DFT results

Ti4Mn2Ga5 (P2/m)
functional: DFT (r2SCAN)
shortest Mn–Mn distance: 2.37 Å
Mn–Ga nearest-neighbor distance: 2.54 Å
shortest Ga–Ga distance: 2.64 Å
Ti–Mn nearest-neighbor distance: 2.76 Å